Simulation summary

A neutral Mg vacancy defect (next to 10 Ga and 2 Mg) in Mg$_3$Ga$_{13}$ (Amm2, #38) (32-atom host supercell) was studied in r²SCAN, where its mean radial displacement of the defect's first coordination shell (positive outward) equals -0.139 Å and its largest host-atom relaxation distance equals 0.657 Å.
Within r²SCAN, a neutral Pd vacancy defect (12-fold site) in ScPd$_5$Sb (P4/mmm, #123) (28-atom host supercell) is found to have a mean radial displacement of the defect's first coordination shell (positive outward) of -0.026 Å and a largest host-atom relaxation distance of 0.032 Å.
Within r2SCAN+D3(BJ), a neutral Hf vacancy defect (4-fold site) in HfSnS$_3$Te (Cm, #8) (24-atom host supercell) is found to have a mean radial displacement of the defect's first coordination shell (positive outward) of -0.053 Å and a largest host-atom relaxation distance of 1.510 Å.
Within GGA-PBEsol, a neutral Zr vacancy defect (site 1 of 2) in Zr$_3$WN$_6$ (Cmc2$_1$, #36) (40-atom host supercell) is found to have a mean radial displacement of the defect's first coordination shell (positive outward) of 0.114 Å and a largest host-atom relaxation distance of 0.191 Å.
Within r2SCAN+rVV10, a neutral W vacancy (site 2 of 4) in W4MoS7Se3 (Cm) (30-atom cell) is found to have a mean radial displacement of the defect's first coordination shell (positive outward) of 0.028 Å and a largest host-atom relaxation distance of 0.262 Å.
Within GGA-PBEsol, a neutral Ge vacancy defect (9-fold site) in Y$_2$Ge$_3$ (Immm, #71) (25-atom host supercell) is found to have a mean radial displacement of the defect's first coordination shell (positive outward) of -0.074 Å and a largest host-atom relaxation distance of 0.607 Å.
A neutral Sr vacancy defect in SrPb$_2$SnTe$_4$ (P4/mmm, #123) (32-atom host supercell) was studied in r²SCAN, where its mean radial displacement of the defect's first coordination shell (positive outward) equals 0.032 Å and its largest host-atom relaxation distance equals 0.178 Å.
Within r²SCAN, a neutral B vacancy defect in W$_2$RuB$_2$ (P4/mbm, #127) (30-atom host supercell) is found to have a mean radial displacement of the defect's first coordination shell (positive outward) of 0.037 Å and a largest host-atom relaxation distance of 0.108 Å.
A neutral Fe antisite on the S site in FeNi$_2$S$_4$ (I4$_1$/amd, #141) (28-atom host supercell) was studied in r²SCAN (remark: doubtful), where its mean radial displacement of the defect's first coordination shell (positive outward) equals 0.131 Å and its largest host-atom relaxation distance equals 0.477 Å.
A neutral Cu vacancy defect (6-fold site) in ScCu$_9$Al$_2$ (C2/m, #12) (36-atom host supercell) was studied in r²SCAN, where its mean radial displacement of the defect's first coordination shell (positive outward) equals -0.499 Å and its largest host-atom relaxation distance equals 1.137 Å.
A neutral Ga vacancy defect in GaAlNP (P3m1, #156) (36-atom host supercell) was studied in r²SCAN, where its mean radial displacement of the defect's first coordination shell (positive outward) equals 0.275 Å and its largest host-atom relaxation distance equals 0.461 Å.
A neutral V-on-Zr antisite in ZrVMn4 (F-43m) (24-atom cell) was studied in r²SCAN (remark: doubtful), where its mean radial displacement of the defect's first coordination shell (positive outward) equals -0.047 Å and its largest host-atom relaxation distance equals 0.066 Å.
A neutral Ga antisite on the As site (next to 4 Ga) in In$_3$Ga$_4$P$_5$As$_2$ (Cm, #8) (42-atom host supercell) was studied in r²SCAN, where its mean radial displacement of the defect's first coordination shell (positive outward) equals -0.001 Å and its largest host-atom relaxation distance equals 0.053 Å.
A neutral Ru vacancy defect (14-fold site) in Hf$_3$TaRu$_4$ (P4/mmm, #123) (32-atom host supercell) was studied in r²SCAN, where its mean radial displacement of the defect's first coordination shell (positive outward) equals -0.032 Å and its largest host-atom relaxation distance equals 0.059 Å.
Within r²SCAN, a neutral Ta-on-Mo antisite (site 3 of 5) in TaMo10 (C2/m) (33-atom cell) is found to have a mean radial displacement of the defect's first coordination shell (positive outward) of 0.021 Å and a largest host-atom relaxation distance of 0.025 Å.
Within r²SCAN, a neutral Al vacancy defect in Mg$_3$CuAl$_3$Ge$_2$ (P31m, #157) (27-atom host supercell) is found to have a mean radial displacement of the defect's first coordination shell (positive outward) of -0.038 Å and a largest host-atom relaxation distance of 0.163 Å.